First-principles data

crystal & space group & system & theory & remark & result \\
\hline
monoclinic Ru2NiCu intermetallic & P2/m, No. 10 & - & HSE06 & - & density of states within about 0.4 eV of the Fermi energy 0.846 states/eV per atom \\
TiTaCN & R3m & (11-20) surface, 4.6 Å film & optB88-vdW & - & density of states within about 0.2 eV of the Fermi energy 0.511 states/eV per atom \\
trigonal Zn5HgS3Te3 & P3m1, No. 156 & neutral Zn-on-Te antisite defect (ZnTe) (site 2 of 3), 36-atom cell & LC-ωPBE & doubtful: a hybrid seldom loses a moment, so this one has probably kept a false state from its start & theoretical maximum gap around the Fermi energy 4.311 eV; theoretical electronic gap between occupied and empty levels 4.311 eV; total spin magnetic moment of the cell 0.000 Bohr magnetons; largest on-site spin moment 0.000 Bohr magnetons \\
monoclinic InSn2SbTe5 & P2_1, No. 4 & 2D sheet, 2 layers & HISS+SOC & - & theoretical band-gap energy 1.09 eV \\
tetragonal PdZnIn4 intermetallic & P4/mmm, No. 123 & (101)-oriented surface, 11.1 Å film & HSE06 & - & density of states within about 0.2 eV of the Fermi energy 0.371 states/eV per atom \\
MoNiSi & Pnma & (100) surface, 8.9 Å film & PBEsol & - & vacuum work function 4.85 eV \\
FeIr4Zn & P4/mmm & - & r2SCAN & not the ground state; doubtful & elastic stiffness coefficient c44 108.5 GPa; Poisson's ratio νH in the Hill approximation 0.300; vL (polycrystal) 4.811 km/s; transverse sound velocity vt of the polycrystalline aggregate 2.571 km/s; θD^el 356.0 K \\
CdIn4P4Se & R3m & (11-20) surface, 4.2 Å film & r2SCAN & - & E_vac − E_CBM 3.53 eV \\
KLiS & P4/nmm & (100) surface, 17.1 Å film & LDA & - & IP 4.24 eV \\
Ti3VN4 & Cmmm & - & LDA & - & density of states within about 0.4 eV of the Fermi energy 0.499 states/eV per atom \\
tetragonal mercury zinc selenide HgZnSe2 & I-42d, No. 122 & - & MACE-MPA-0 (machine-learned potential) & - & polycrystalline shear modulus in the Voigt-Reuss-Hill approximation 17.34 GPa; modulus of elasticity (Hill average) 46.27 GPa; elastic stiffness coefficient c11 60.45 GPa; elastic stiffness coefficient c12 40.84 GPa; elastic stiffness coefficient c13 40.46 GPa; elastic stiffness coefficient c33 55.69 GPa \\
tetragonal Sn2GeSi & I-42d, No. 122 & (110)-oriented surface, 4.3 Å film, hydrogen-capped & r²SCAN+rVV10+SOC & - & E_vac − E_CBM 3.06 eV \\
hexagonal tungsten boride WB4 & P6_3/mmc, No. 194 & - & PBEsol & - & density of states within about 0.4 eV of the Fermi energy 0.105 states/eV per atom \\
tetragonal Ac4O4BrCl3 & I4mm, No. 107 & - & r2SCAN & - & average volume per atom 22.1 Å³/atom \\
hexagonal Ti2TaCu6 intermetallic & P6/mmm, No. 191 & - & HSE06 & - & theoretical band-gap energy 0.00 eV \\
rhombohedral nickel indium tin sulfide Ni3InSnS2 & R-3m, No. 166 & - & optB88-vdW & - & density of states within about 0.4 eV of the Fermi energy 0.492 states/eV per atom \\